DFT results

We ran r2SCAN on HSE06 geometries on a Ga-for-Zr substitution in monoclinic ZrO2 [P21/c] (charge +1, spin 1, about C1 symmetry, nucleus: O with 3 Zr at 2.08 to 2.18 Å and 1 O at 2.32 Å, 5.13 Å from the atom with the most spin) (remark: a lower, rearranged state exists) and found that its nuclear quadrupole coupling constant of ¹⁷O is -3.73 MHz and its spin-up minus spin-down electron count in the atom's Voronoi cell is 0.257 electrons.